| formula | system | functional | remark | result |
|---|---|---|---|---|
| 3C-gallium monophosphide | substitutional nitrogen on the phosphorus site adjacent to a phosphorus vacancy, charge -1, C1 symmetry, local vibrational mode: the 2nd highest of 3 | r2SCAN | - | isotope shift of the harmonic wavenumber (¹⁵N in place of ¹⁴N at the defect's N) -15.0 cm-1 |
| the gas-phase ligand exchange ZrCl4 + In(CH3)3 → Zr(CH3)Cl3 + In(CH3)2Cl | - | ωB97X-D3(BJ) | - | Zr-Cl distance (reacting bond in the first reactant) 2.31 Å; Zr-Cl Mayer bond order (reacting bond in the first reactant) 1.12; Hirshfeld charge on the Zr in the first reactant 0.63 e; In-C distance (reacting bond in the second reactant) 2.15 Å; In-C Mayer bond order (reacting bond in the second reactant) 1.03; Hirshfeld charge on the In in the second reactant 0.60 e |
| clean Ru(0001) | band of the C-O stretch of CO bonded to Ni and Ru (2 modes per cell) at the reacting site after the step Ni(CO)4 → Ni(CO)3* + CO*, lateral cell size 1.0 nm² | PBEsol | not checked against measurements; the product may have lower forms | infrared intensity (per cell, field normal to the surface) 110 km/mol |
| rock-salt magnesium monoxide | substitutional nitrogen on the oxygen site adjacent to the hydrogen interstitial, charge +1, Cs but nearly C3v symmetry, local vibrational mode: the 3rd highest of 3, a bend or wag of H across its bond to N | RPBE at r²SCAN's lattice | - | harmonic wavenumber 1037 cm-1 |